rev-vdW-DF2//r2SCAN+rVV10 predicts that the reaction HF(g) → HF(surface, split or whole) on OH-terminated a-Al2O3 with 7.2 HF/nm² adsorbed (rearranged structure) (1.11 nm^2 surface supercell) (remark: not checked against measurements; a rebuilt layer, which a real surface needn't reach; one patch of a glass that a learned potential made) has an integral reaction energy at this coverage, averaged from zero coverage of -1.20 eV and an average reaction energy from 5.4 per nm² to this coverage of -1.13 eV.
DD-PBE0 on r2SCAN+rVV10 geometries predicts that TiO2 in the rutile structure with Sn occupying 1 of the Ti sites in 8 formula units (fully optimized at 0 GPa, C2/m space group) (remark: not checked against measurements) has a calculated E_gap of 3.21 eV.
RPBE on r2SCAN+rVV10 geometries gives Al adatom on free-standing 1L 1H-WSe2 with a V_W + 3V_Se defect complex of adjacent sites, cut from the upper face (remark: not checked against measurements; leaving the opening costs more) a through-sheet diffusion barrier from the deepest site of 1.64 eV.
RPBE gives Cu in place of Ni at the Σ = 7 (321) symmetric tilt grain boundary (tilt axis [-111]) in CsCl-type NiAl (area per solute atom of 0.92 nm²) (remark: not checked against measurements) a segregation energy at the most stable site, relative to a substitutional site in bulk NiAl (negative = favorable segregation) of -0.28 eV.